Computed values

crystal, space group, case, theory, remark, result, measured
SiO2, P6322, "+2.4% uniaxial strain along [0001], other dimensions held", AM05, -, lowest optical-branch frequency at the BZ center (negative for an imaginary mode) 25.28 cm^-1, -
Rb₂KTlCl₄, P2/m, -, DFT-PBEsol, -, lowest optical-branch frequency at the BZ center (negative for an imaginary mode) 37.02 cm^-1; mean electronic dielectric constant ε∞ 2.811; directionally averaged long-wavelength refractive index 1.677, -
Cs₂TeCl₄I₂, I4/mmm, external pressure of 1.5 GPa, DFT (r2SCAN), -, lowest optical-branch frequency at the BZ center (negative for an imaginary mode) 24.37 cm^-1; mean electronic dielectric constant ε∞ 4.364; directionally averaged long-wavelength refractive index 2.089; extraordinary minus ordinary refractive index 0.385, -
epsilon-Au₃In, -, uniaxial strain ∥ [001]: -2%, PET-MAD-S 1.6 (machine-learned potential), -, lowest optical-branch frequency at the BZ center (negative for an imaginary mode) 39.82 cm^-1, -
FeIn₃, P4₂/mnm, in the RuIn₃ lattice, DFT-PBEsol, -, lowest optical-branch frequency at the BZ center (negative for an imaginary mode) -211.1 cm^-1, -
KSnFI₂, P2₁/m, (001)-plane biaxial strain: -1.5%, HSE06+D3(BJ), -, lowest optical-branch frequency at the BZ center (negative for an imaginary mode) 42.93 cm^-1, -
Cu₂NbAs₂, P-3m1, -, MACE-MPA-0 (machine-learned potential), -, lowest optical-branch frequency at the BZ center (negative for an imaginary mode) 71.44 cm^-1, -
YScCu₂Te₄, P2/m, -, PET-OMat-S (machine-learned potential), -, lowest optical-branch frequency at the BZ center (negative for an imaginary mode) 37.35 cm^-1, -
rock-salt BaO, -, (001)-plane biaxial strain: -1.2%, DFT (r2SCAN), -, lowest optical-branch frequency at the BZ center (negative for an imaginary mode) 61.94 cm^-1; mean electronic dielectric constant ε∞ 3.892; directionally averaged long-wavelength refractive index 1.973; extraordinary minus ordinary refractive index -0.014, "unstrained BaO (Fm-3m): electronic permittivity = 3.9 (square of refractive index); unstrained BaO (rock-salt, Fm-3m): refractive index = 1.98 (at 589 nm)"
K₂TlInBr₄, P2/m, -, DFT (r2SCAN), -, lowest optical-branch frequency at the BZ center (negative for an imaginary mode) 25.53 cm^-1; mean electronic dielectric constant ε∞ 3.377; directionally averaged long-wavelength refractive index 1.838, -
Ba₂ZnO₃, Cmc2₁, -, DFT-PBEsol, -, lowest optical-branch frequency at the BZ center (negative for an imaginary mode) 63.30 cm^-1; mean electronic dielectric constant ε∞ 4.379; average lattice thermal conductivity at 300 K 1.775 W/m-K; Tr(κL)/3 at 300 K with zero isotopic mass variance 1.777 W/m-K; directionally averaged long-wavelength refractive index 2.093, -
LiScTe₂, P3m1, -, PET-OMat-S (machine-learned potential), -, lowest optical-branch frequency at the BZ center (negative for an imaginary mode) 75.31 cm^-1, -
L12-ordered CrPt₃, -, -, PET-OMat-S (machine-learned potential), -, lowest optical-branch frequency at the BZ center (negative for an imaginary mode) 111.3 cm^-1, -
AuLiCu₂, P4/mmm, -, HISS, -, lowest optical-branch frequency at the BZ center (negative for an imaginary mode) 125.6 cm^-1, -
AuIn₂, Fm-3m, uniaxial strain ∥ [111]: -0.8%, DFT (r2SCAN), -, lowest optical-branch frequency at the BZ center (negative for an imaginary mode) 114.8 cm^-1, -
TaAu5, C2/m, -, EAM (force field), doubtful: it relaxed to a cell whose proportions differ from the given one's by over 8%, lowest optical-branch frequency at the BZ center (negative for an imaginary mode) 17.55 cm^-1, -
RbBrF₂, R-3m, (0001)-plane biaxial strain: -0.75%, SevenNet-l3i5 (machine-learned potential), doubtful: it relaxed to a cell whose proportions differ from the given one's by over 8%, lowest optical-branch frequency at the BZ center (negative for an imaginary mode) 56.54 cm^-1, -
In₄AlN₄Sb, R3m, -, DFT-PBEsol, -, lowest optical-branch frequency at the BZ center (negative for an imaginary mode) 17.35 cm^-1, -
Ta₄N₃, I4/mmm, uniaxial strain ∥ [001]: +1.6%, hybrid DFT (HSE06), -, lowest optical-branch frequency at the BZ center (negative for an imaginary mode) 60.24 cm^-1, -
SrLaPt₂Ge₆, Amm2, -, DFT (r2SCAN), -, lowest optical-branch frequency at the BZ center (negative for an imaginary mode) 69.82 cm^-1, -
SnHg₂MgTe₄, I-4, -, hybrid DFT (HSE06), -, lowest optical-branch frequency at the BZ center (negative for an imaginary mode) 22.98 cm^-1, -
MgSnO3, Cmcm, -, DFT-PBEsol, -, lowest optical-branch frequency at the BZ center (negative for an imaginary mode) -65.93 cm^-1, -
cinnabar HgTe, -, -, MACE-MPA-0 (machine-learned potential), -, lowest optical-branch frequency at the BZ center (negative for an imaginary mode) 23.56 cm^-1, -
Nb₃CN₂, Ima2, -, SevenNet-0 (machine-learned potential), -, lowest optical-branch frequency at the BZ center (negative for an imaginary mode) 69.31 cm^-1, -